First-principles data

rutile F2Mg, point defect Au_i
functional: DFT-r2SCAN
remark: the guest may have taken a host atom's site
gold Bader net charge at a total defect charge of +3: 1.57 e
gold Bader net charge at a total defect charge of +2: 1.17 e

4H-CSi, vanadium substituting for Si adjacent to the F interstitial, polytype 4H, quasicubic (k) site of the Si sublattice, defect charge +1, total spin 1/2, local symmetry ≈ C1
functional: DD-PBE0 on HSE06 geometries
spin population summed over all C atoms: 0.03 electrons
spin population summed over all F atoms: 0.02 electrons
spin population summed over all Si atoms: 0.05 electrons
spin population summed over all V atoms: 0.91 electrons

reaction Ni(dmap)2* → Ni(dmap)* + dmap* on Al/Ni-terminated NiAl(110) precovered with 1.8 dmap per nm², 1.64 nm² cell, dmap: 1-dimethylamino-2-propoxide
functional: optB88-vdW//rev-vdW-DF2
remark: the same calculation in rev-vdW-DF2 missed its lab check on clean surfaces' barriers; the layer rearranges into a higher form than its reference, and a lower one may exist; the search may have missed a lower arrangement of the layer; any barrier to entering the layer is left out; DFT didn't follow the whole path
E_TS relative to the gas-phase reactant: -0.22 eV

H_i in a-In-W-Zn-O (In:W:Zn = 3:1:2), structure 1, 155 atoms per cell
functional: HISS + transition-state theory with r2SCAN prefactors
remark: a learned potential made the glass; the activation energy is too high, to judge by measurements on In-Ga-Zn oxides
activation energy E_a for diffusion of the defect with charge +1 between 100 and 400 °C: 1.05 eV
log10 of the Arrhenius prefactor of the diffusivity in cm²/s for charge +1 between 100 and 400 °C: -2.0

hydroxylated (-111)-oriented monoclinic HfO2 surface with 2.3 × 10¹⁴ terminal and 2.3 × 10¹⁴ bridging OH per cm², band of the O-H stretch of hydrogen-bonded OH bonded to two Hf (2 modes per cell) at the reacting site before the step O-H* + Si2Cl6 → O-Si(SiCl3)Cl2* + HCl (SiCl3 = trichlorosilyl), 1.3 nm² surface cell
functional: r2SCAN+rVV10
remark: such values missed their lab check in r2SCAN+rVV10
ω_harm (intensity-weighted mean): 3110 cm-1
ν̃_harm with H replaced by ²H: 2269 cm-1

bare Pt(111), C atom (in C2H5; bonded to 2 H and C, and to Pt of the surface; one of 2 alike) of the adsorbed product of the step ZnEt* → Zn* + Et* (earlier: ZnEt2 dissociates at its bond to Et), coverage 0.94 per nm²
functional: PBEsol ΔSCF on r2SCAN+rVV10 geometries
remark: not checked against measurements; the program warned about the relaxation's electronic state; the product may have lower forms
ΔBE (C 1s, adsorbate-free surface WF added) vs. C bonded to 3 H and C in DEZn gas: -1.25 eV

BN (F-43m), interstitial B, net spin 1 μB at charge 0 and 0 μB at charge -1
functional: DFT-r2SCAN
remark: such values missed their lab check
emission FWHM at 0 K for hole capture in charge state -1: 0.62 eV

amorphous indium gallium zinc oxide with an atomic ratio of In:Ga:Zn = 4:1:1, In atom (neighbours O at 2.12, 2.13, 2.15, 2.16 and 2.19 Å; H at 1.94 Å; nearest metal In at 2.98 Å; 1.94 Å from the defect) at an O vacancy holding one H (charge +1; as H on metal; the missing O was bonded to 4 In; nearest metals In at 2.1 Å, In at 2.3 Å, In at 2.5 Å, In at 2.6 Å and Ga at 3.3 Å)
functional: DFT-r2SCAN
remark: such values missed their lab check, which had only other elements; a learned potential made the glass
¹¹⁵In nuclear quadrupole coupling constant (C_Q): -107 MHz
electric field gradient asymmetry parameter: 0.78